First-principles data

Compound; System; Functional; Remark; NQCC C_Q for ¹⁷O [MHz]; Asymmetry parameter η of the electric field gradient tensor
amorphous InGaZnO4; "O atom (bonded to 2 In, 1 Ga and 1 Zn; 3.45 Å from the defect) at an O vacancy (charge +2; the missing O was bonded to 2 In and 1 Zn; nearest metals In at 2.0 Å, In at 2.1 Å, Zn at 2.8 Å, Zn at 3.5 Å and Ga at 3.6 Å)"; r²SCAN; "such values missed their lab check; a learned potential made the glass; includes a lasting rearrangement of the glass"; 3.01; 0.48